Calculated properties

r2SCAN meta-GGA run on TiRh2Be in Fm-3m finished: spin polarisation of the current, negative for the minority spin = 0.00 %, lowest plasma frequency of any direction = 2.21 eV, highest plasma frequency of any direction = 2.21 eV, resistivity times mean free path = 56.6 10⁻¹⁶ Ω m², resistivity times mean free path, along the best axis = 56.6 10⁻¹⁶ Ω m², resistivity times mean free path, along the worst axis = 56.6 10⁻¹⁶ Ω m²
HSE06 hybrid DFT run on LiHg2AlTe4 in Pmn2_1 finished: computed least direct gap = 1.59 eV, computed band gap with spin-orbit coupling = 1.29 eV
G0W0@r2SCAN (with r2SCAN's spin-orbit coupling added) run on Ga3AlN4 in Pm finished: computed least direct gap by G0W0 with spin-orbit coupling = 4.11 eV, computed excess of the least direct gap over the band gap by G0W0 with spin-orbit coupling = 0.00 eV
r2SCAN meta-GGA run on CuZnGaSe3 in Cm, (010) surface finished: ionization energy = 5.28 eV
r2SCAN+rVV10 run on KAg2Te2(105) slab in I4/mmm finished: surface energy = 0.38 J/m²
r2SCAN+rVV10 run on Mg(HSeO3)2 in P21/c finished: magnetic moment = 0.00 μB per atom
r2SCAN meta-GGA run on UO3 in Pm-3m finished: density = 6.69 g/cm³, energy above competing phases = 19 meV/atom, cohesive energy = 6.72 eV/atom; vs experiment: density 6.67 g/cm³ (δ, X-ray)
HSE06 hybrid DFT run on AsS2 in C2/m finished: computed band gap = 1.62 eV
HSE06 with spin-orbit coupling where it matters, at 300 K run on Cd3BeS4 in I-42m finished: density-of-states mass of the holes in HSE06 = 1.01 mₑ
HSE06 hybrid DFT run on HgGaAlO4 in Imma finished: computed least direct gap = 2.50 eV
r2SCAN meta-GGA run on Sr3TlN in C2/m finished: density = 5.11 g/cm³, energy above competing phases = 4 meV/atom, cohesive energy = 3.07 eV/atom, states at Fermi level = 0.26 per eV per atom
r2SCAN meta-GGA run on U3Si5 in P-62m, treated as non-magnetic finished: volume = 17.9 Å³ per atom
r2SCAN meta-GGA run on BiGaO3 in Pcca finished: density = 7.79 g/cm³, energy above competing phases = 16 meV/atom, cohesive energy = 4.41 eV/atom
HSE06 hybrid DFT run on TaVO5 in Pnma finished: computed least direct gap = 3.57 eV, computed band gap with spin-orbit coupling = 3.54 eV
r2SCAN meta-GGA run on TiNbC in P3m1 finished: largest atomic moment = 0.19 μB, magnetisation = 0.20 T, size of the spin polarisation at Fermi level = 44 %, lead of parallel spins over the best other order = 9 meV per magnetic atom
r2SCAN meta-GGA run on ZrPd2P2 in P-3m1 finished: magnetic moment = 0.00 μB per atom